DFT results

- ZrNiCuSi2(1 0 0) surface (I-4m2), 7.4 Å thick film: DFT-LDA density of states within about 0.2 eV of the Fermi energy 0.630 states/eV per atom
- FeN2(0 1 0) surface (Pnnm), 4.6 Å thick film: DFT-LDA workfunction 4.9 eV
- Y3LuS3O4 (Amm2): HSE06 hybrid DFT (remark: doubtful: it includes the strain energy of another functional's geometry) ΔE_mix vs. Amm2 Y4S3O4 and Amm2 Lu4S3O4 -2.728 meV/atom
- Mn3Co4Pt (P-4m2): optB86b-vdW density of states within about 0.4 eV of the Fermi energy 1.665 states/eV per atom, DOS spin polarization near EF 13.21 %, maximum atom-resolved spin moment 3.207 Bohr magnetons
- Hf6FeGe2 (P31m), neutral Fe_Ge, supercell of 27 atoms: TM density of states within about 0.4 eV of the Fermi energy 0.985 states/eV per atom
- ordered MgS0.5Se0.5(0 1 0) surface (Pmmn), 5.3 Å thick film: optB86b-vdW electron affinity χ 3.0 eV
- FeIr6Ga5 (C2/m), Ge_Ga (site 3 of 3), 1 out of 10: r2SCAN meta-GGA lattice constant a 7.384 Å, b-axis length 12.86 Å, unit-cell parameter c 4.288 Å, doped-site bond distance d_avg, averaged over the 8 nearest neighbours 2.592 Å, volume change per atom 0.316 %
- BaMnF4 (Cmc21), (010) surface, 15.1 Å film: DFT (PBEsol) (remark: not the ground state) magnetic moment 0.8 μ_B/atom